B2GP-PLYP-D3(BJ)//ωB97X-D3(BJ) run on dissociative (e,2e) ionization of gas-phase Cr(OH) to OH⁺ and neutral Cr (remark: not checked against measurements) finished: thermochemical threshold at 0 K = 16.47 eV
PBE0-D3(BJ)//ωB97X-D3(BJ) run on gas-phase dissociative ionization e⁻ + Fe(dmbd) → Fe⁺ + dmbd + 2 e⁻, dmbd: 2,3-dimethylbutadiene (remark: not checked against measurements; a ground state's spin is unsure) finished: thermochemical threshold at 0 K = 8.76 eV